First-principles data

* NbSnTe$_{2}$ (P$\bar{6}$m2): r²SCAN+rVV10 imaginary part of the dielectric constant due to interband transitions at 3 eV 11, imaginary part of the dielectric constant due to interband transitions at 5 eV 9.7
* Ir$_{4}$ScZr$_{3}$ (Pmmm): DFT (r2SCAN) imaginary part of the dielectric constant due to interband transitions at 0.5 eV 38, imaginary part of the dielectric constant due to interband transitions at 0.75 eV 30, imaginary part of the dielectric constant due to interband transitions at 1 eV 23, imaginary part of the dielectric constant due to interband transitions at 1.25 eV 20, imaginary part of the dielectric constant due to interband transitions at 1.5 eV 20, imaginary part of the dielectric constant due to interband transitions at 2 eV 21
* Ni$_{3}$P$_{2}$Sc (C2/m): DFT (r2SCAN) imaginary part of the dielectric constant due to interband transitions at 3 eV 12, imaginary part of the dielectric constant due to interband transitions at 5 eV 7.7
* AlPd$_{3}$Y$_{4}$ (Pmm2): DFT (r2SCAN) imaginary part of the dielectric constant due to interband transitions at 0.5 eV 72, imaginary part of the dielectric constant due to interband transitions at 0.75 eV 54, imaginary part of the dielectric constant due to interband transitions at 1 eV 39, imaginary part of the dielectric constant due to interband transitions at 1.25 eV 29, imaginary part of the dielectric constant due to interband transitions at 1.5 eV 23, imaginary part of the dielectric constant due to interband transitions at 2 eV 14
* La$_{2}$SSe (Pmmn): r²SCAN+rVV10 imaginary part of the dielectric constant due to interband transitions at 0.5 eV 24, imaginary part of the dielectric constant due to interband transitions at 0.75 eV 8.7, imaginary part of the dielectric constant due to interband transitions at 1 eV 4.3, imaginary part of the dielectric constant due to interband transitions at 1.25 eV 2.7, imaginary part of the dielectric constant due to interband transitions at 1.5 eV 2.4, imaginary part of the dielectric constant due to interband transitions at 2 eV 1.8
* AuGaZnZr (Pmmm): DFT (r2SCAN) imaginary part of the dielectric constant due to interband transitions at 3 eV 15, imaginary part of the dielectric constant due to interband transitions at 5 eV 12
* Ca3PtSn3Ge2 (P-62m): DFT (r2SCAN) imaginary part of the dielectric constant due to interband transitions at 3 eV 12, imaginary part of the dielectric constant due to interband transitions at 5 eV 7.9
* CuInSe$_{3}$Ti (P2$_{1}$/m): DFT (r2SCAN) imaginary part of the dielectric constant due to interband transitions at 0.5 eV 5.0, imaginary part of the dielectric constant due to interband transitions at 0.75 eV 6.2, imaginary part of the dielectric constant due to interband transitions at 1 eV 8.1, imaginary part of the dielectric constant due to interband transitions at 1.25 eV 7.6, imaginary part of the dielectric constant due to interband transitions at 1.5 eV 12, imaginary part of the dielectric constant due to interband transitions at 2 eV 14
* Al$_{2}$Cu$_{3}$PdTi$_{2}$ (P$\bar{4}$m2): DFT (r2SCAN) imaginary part of the dielectric constant due to interband transitions at 0.5 eV 43, imaginary part of the dielectric constant due to interband transitions at 0.75 eV 32, imaginary part of the dielectric constant due to interband transitions at 1 eV 30, imaginary part of the dielectric constant due to interband transitions at 1.25 eV 28, imaginary part of the dielectric constant due to interband transitions at 1.5 eV 20, imaginary part of the dielectric constant due to interband transitions at 2 eV 13
* Al$_{2}$Li$_{2}$PdPtSc$_{2}$ (P$\bar{4}$m2): DFT (r2SCAN) imaginary part of the dielectric constant due to interband transitions at 0.5 eV 19, imaginary part of the dielectric constant due to interband transitions at 0.75 eV 5.8, imaginary part of the dielectric constant due to interband transitions at 1 eV 3.2, imaginary part of the dielectric constant due to interband transitions at 1.25 eV 2.4, imaginary part of the dielectric constant due to interband transitions at 1.5 eV 2.0, imaginary part of the dielectric constant due to interband transitions at 2 eV 19
* AgCa$_{2}$Rh (P4/mmm): DFT (r2SCAN) imaginary part of the dielectric constant due to interband transitions at 0.5 eV 52, imaginary part of the dielectric constant due to interband transitions at 0.75 eV 54, imaginary part of the dielectric constant due to interband transitions at 1 eV 60, imaginary part of the dielectric constant due to interband transitions at 1.25 eV 33, imaginary part of the dielectric constant due to interband transitions at 1.5 eV 20, imaginary part of the dielectric constant due to interband transitions at 2 eV 9.0
* Al$_{3}$Au$_{8}$Cu$_{2}$ (Cmmm): DFT (r2SCAN) imaginary part of the dielectric constant due to interband transitions at 0.5 eV 129, imaginary part of the dielectric constant due to interband transitions at 0.75 eV 87, imaginary part of the dielectric constant due to interband transitions at 1 eV 46, imaginary part of the dielectric constant due to interband transitions at 1.25 eV 27, imaginary part of the dielectric constant due to interband transitions at 1.5 eV 19, imaginary part of the dielectric constant due to interband transitions at 2 eV 9.3
* Ag$_{8}$Si (I4/mmm): DFT (r2SCAN) imaginary part of the dielectric constant due to interband transitions at 3 eV 4.1, imaginary part of the dielectric constant due to interband transitions at 5 eV 4.1
* LuNiP (P6$_{3}$/mmc): DFT (r2SCAN) imaginary part of the dielectric constant due to interband transitions at 0.5 eV 24, imaginary part of the dielectric constant due to interband transitions at 0.75 eV 15, imaginary part of the dielectric constant due to interband transitions at 1 eV 16, imaginary part of the dielectric constant due to interband transitions at 1.25 eV 15, imaginary part of the dielectric constant due to interband transitions at 1.5 eV 13, imaginary part of the dielectric constant due to interband transitions at 2 eV 17
* Au$_{2}$PSbSr$_{2}$ (P$\bar{6}$m2): r²SCAN+rVV10 imaginary part of the dielectric constant due to interband transitions at 3 eV 11, imaginary part of the dielectric constant due to interband transitions at 5 eV 6.6
* Au$_{3}$SnSr$_{2}$ (Imm2): DFT (r2SCAN) imaginary part of the dielectric constant due to interband transitions at 0.5 eV 60, imaginary part of the dielectric constant due to interband transitions at 0.75 eV 43, imaginary part of the dielectric constant due to interband transitions at 1 eV 26, imaginary part of the dielectric constant due to interband transitions at 1.25 eV 21, imaginary part of the dielectric constant due to interband transitions at 1.5 eV 14, imaginary part of the dielectric constant due to interband transitions at 2 eV 9.5